1. ordered Hf0.2Ti0.8N (I4/mmm, #139), spin-orbit: if heavy: derived from Eliashberg theory (on r²SCAN's linear response, with PBEsol's spin-orbit correction) clean-limit depairing current density 210 MA/cm²
2. Pd6Te5Se (P-62m, #189), spin-orbit: if heavy: derived from Eliashberg theory (on r²SCAN's linear response, with PBEsol's spin-orbit correction) clean-limit depairing current density 34 MA/cm²
3. Nb3W (Fm-3m), spin-orbit: if heavy: derived from Eliashberg theory (on r²SCAN's linear response, with PBEsol's spin-orbit correction) clean-limit depairing current density 114 MA/cm²